Calculated properties

[a thermal average over PBEsol's bands (fitted to HSE06's)] LiNbO3-type ZnGeO3 [R3c], carriers: electrons: HSE06 conductivity effective mass of electrons = 0.275 m₀
[a thermal average over PBEsol's bands (fitted to HSE06's)] hexagonal beryllium nitride, carriers: electrons: HSE06 conductivity effective mass of electrons = 0.345 m₀
[a thermal average over PBEsol's bands (fitted to HSE06's)] Zn2AlSbS2 [Cmc21, orthorhombic], carriers: electrons: HSE06 conductivity effective mass of electrons = 0.184 m₀
[a thermal average over PBEsol's bands (fitted to HSE06's, with spin-orbit coupling)] ZnSiSb2 [I-42d], carriers: electrons: HSE06 conductivity effective mass of electrons = 0.241 m₀
[a thermal average over PBEsol's bands (fitted to HSE06's, with spin-orbit coupling)] ordered Mg0.75Hg0.25Te [I-42m, tetragonal], carriers: electrons: HSE06 conductivity effective mass of electrons = 0.190 m₀
[a thermal average over PBEsol's bands (fitted to HSE06's)] chalcopyrite zinc germanium nitride, carriers: electrons: HSE06 conductivity effective mass of electrons = 0.216 m₀
[a thermal average over PBEsol's bands (fitted to HSE06's, with spin-orbit coupling)] germanium(IV) sulfide [I-42d, tetragonal], carriers: electrons: HSE06 conductivity effective mass of electrons = 1.065 m₀
[a thermal average over PBEsol's bands (fitted to HSE06's)] ordered ZnGe0.5Si0.5N2 [I-4, tetragonal], carriers: electrons: HSE06 conductivity effective mass of electrons = 0.285 m₀
[a thermal average over PBEsol's bands (fitted to HSE06's)] CuAlTeSe [P2221, orthorhombic], carriers: electrons: HSE06 conductivity effective mass of electrons = 0.200 m₀
[a thermal average over PBEsol's bands (fitted to HSE06's, with spin-orbit coupling)] ScTeBr [Pmmn, orthorhombic], carriers: electrons: HSE06 conductivity effective mass of electrons = 1.081 m₀
[a thermal average over PBEsol's bands (fitted to HSE06's, with spin-orbit coupling)] InAl2Sb3 [Imm2], carriers: electrons: HSE06 conductivity effective mass of electrons = 0.206 m₀
[a thermal average over PBEsol's bands (fitted to HSE06's, with spin-orbit coupling)] silicon ditelluride [I-42d, tetragonal], carriers: electrons: HSE06 conductivity effective mass of electrons = 0.608 m₀
[a thermal average over PBEsol's bands (fitted to HSE06's)] 3C-silicon carbide: HSE06 conductivity effective mass of electrons = 0.291 m₀
[a thermal average over PBEsol's bands (fitted to HSE06's)] Zn2AuAlSe4 [I-42m, tetragonal], carriers: electrons: HSE06 conductivity effective mass of electrons = 0.138 m₀
[a thermal average over PBEsol's bands (fitted to HSE06's, with spin-orbit coupling)] ZnGa2SiAs4 [I-42m], carriers: electrons: HSE06 conductivity effective mass of electrons = 0.162 m₀
[a thermal average over PBEsol's bands (fitted to HSE06's, with spin-orbit coupling)] α-tin(II) sulfide, carriers: electrons: HSE06 conductivity effective mass of electrons = 0.285 m₀
[a thermal average over PBEsol's bands (fitted to HSE06's)] CuAu-ordered copper aluminum sulfide, carriers: electrons: HSE06 conductivity effective mass of electrons = 0.273 m₀
[a thermal average over PBEsol's bands (fitted to HSE06's)] Cd2P2Se6 [R-3]: HSE06 conductivity effective mass of electrons = 0.214 m₀
[a thermal average over PBEsol's bands (fitted to HSE06's)] KPrCd2S4 [P-3m1, trigonal], carriers: electrons: HSE06 conductivity effective mass of electrons = 0.250 m₀
[a thermal average over PBEsol's bands (fitted to HSE06's)] indium monosulfide [R3m, rhombohedral], carriers: electrons: HSE06 conductivity effective mass of electrons = 0.192 m₀
[a thermal average over PBEsol's bands (fitted to HSE06's)] Hf2CO2 [P-3m1, trigonal], carriers: both: HSE06 conductivity effective mass of electrons = 0.362 m₀
[a thermal average over PBEsol's bands (fitted to HSE06's)] BeTe [F-43m], carriers: electrons: HSE06 conductivity effective mass of electrons = 0.367 m₀
[a thermal average over PBEsol's bands (fitted to HSE06's)] ZnIn2SnP4 [I-42m]: HSE06 conductivity effective mass of electrons = 0.108 m₀
[a thermal average over PBEsol's bands (fitted to HSE06's, with spin-orbit coupling)] RbRhTe2 [P63/mmc, hexagonal]: HSE06 conductivity effective mass of electrons = 0.313 m₀